r2SCAN+rVV10 run on Cs2MnVS4 (Fddd) finished: main component Vzz of the EFG tensor at Cs = 1.93 ×10²¹ V/m², asymmetry parameter η of the Cs EFG tensor = 0.93, abs(CQ) for Cs = 0.160 MHz, frequency of the uppermost Cs NQR line = 0.031 MHz, main component Vzz of the EFG tensor at Mn = -4.05 ×10²¹ V/m², asymmetry parameter η of the Mn EFG tensor = 0.07
r2SCAN meta-GGA run on orthorhombic Cu2BS3 (Cmc2_1, no. 36) finished: main component Vzz of the EFG tensor at Cu = -1.69 ×10²¹ V/m², asymmetry parameter η of the Cu EFG tensor = 0.35, abs(CQ) for Cu = 9.01 MHz, frequency of the uppermost Cu NQR line = 4.60 MHz, main component Vzz of the EFG tensor at B = 0.62 ×10²¹ V/m², asymmetry parameter η of the B EFG tensor = 0.58
r2SCAN meta-GGA run on TaFeAl (Imma) finished: main component Vzz of the EFG tensor at Al = 1.44 ×10²¹ V/m², asymmetry parameter η of the Al EFG tensor = 0.89, abs(CQ) for Al = 5.11 MHz, frequency of the uppermost Al NQR line = 1.38 MHz
r2SCAN meta-GGA run on monoclinic SnB12H12 (C2/c, no. 15) finished: main component Vzz of the EFG tensor at Sn = 4.96 ×10²¹ V/m², asymmetry parameter η of the Sn EFG tensor = 0.13
r2SCAN meta-GGA run on Sr2Pt3AuSn4 (P-4m2) finished: main component Vzz of the EFG tensor at Sr = 1.16 ×10²¹ V/m², asymmetry parameter η of the Sr EFG tensor = 0.70, abs(CQ) for Sr = 8.57 MHz, frequency of the uppermost Sr NQR line = 1.37 MHz
r2SCAN meta-GGA run on Rb3VO3S (P21/m) finished: main component Vzz of the EFG tensor at V = 4.61 ×10²¹ V/m², asymmetry parameter η of the V EFG tensor = 0.18, abs(CQ) for V = 5.79 MHz, frequency of the uppermost V NQR line = 1.24 MHz, main component Vzz of the EFG tensor at S = 4.04 ×10²¹ V/m², asymmetry parameter η of the S EFG tensor = 0.06
r2SCAN meta-GGA run on tetragonal LaAl8 (I4/mmm, no. 139) finished: main component Vzz of the EFG tensor at La = -5.39 ×10²¹ V/m², asymmetry parameter η of the La EFG tensor = 0.00, abs(CQ) for La = 26.9 MHz, frequency of the uppermost La NQR line = 5.76 MHz
r2SCAN meta-GGA run on syngenite K2Ca(SO4)2·H2O finished: main component Vzz of the EFG tensor at K = -0.93 ×10²¹ V/m², asymmetry parameter η of the K EFG tensor = 0.26, abs(CQ) for K = 1.35 MHz, frequency of the uppermost K NQR line = 0.684 MHz, main component Vzz of the EFG tensor at Ca = 1.50 ×10²¹ V/m², asymmetry parameter η of the Ca EFG tensor = 0.77
r2SCAN+rVV10 run on monoclinic C10H6N2O4Se2 (P2_1/c, no. 14) finished: main component Vzz of the EFG tensor at N = -7.84 ×10²¹ V/m², asymmetry parameter η of the N EFG tensor = 0.12, abs(CQ) for N = 3.88 MHz, frequency of the uppermost N NQR line = 3.02 MHz, main component Vzz of the EFG tensor at Se = -52.9 ×10²¹ V/m², asymmetry parameter η of the Se EFG tensor = 0.59
r2SCAN+rVV10 run on C14H30O22S2Zn (P-1) finished: main component Vzz of the EFG tensor at Zn = -1.89 ×10²¹ V/m², asymmetry parameter η of the Zn EFG tensor = 0.70, abs(CQ) for Zn = 5.59 MHz, frequency of the uppermost Zn NQR line = 1.55 MHz, main component Vzz of the EFG tensor at S = -2.10 ×10²¹ V/m², asymmetry parameter η of the S EFG tensor = 0.62
r2SCAN meta-GGA run on Na5PS4F2 (Amm2) finished: main component Vzz of the EFG tensor at P = 0.71 ×10²¹ V/m², asymmetry parameter η of the P EFG tensor = 0.25, main component Vzz of the EFG tensor at F = 1.13 ×10²¹ V/m², asymmetry parameter η of the F EFG tensor = 0.61
r2SCAN meta-GGA run on KZn4SbO7 (P63mc) finished: main component Vzz of the EFG tensor at K = 0.00 ×10²¹ V/m², main component Vzz of the EFG tensor at Sb = 0.66 ×10²¹ V/m², asymmetry parameter η of the Sb EFG tensor = 0.00, abs(CQ) for Sb = 8.67 MHz, frequency of the uppermost Sb NQR line = 2.60 MHz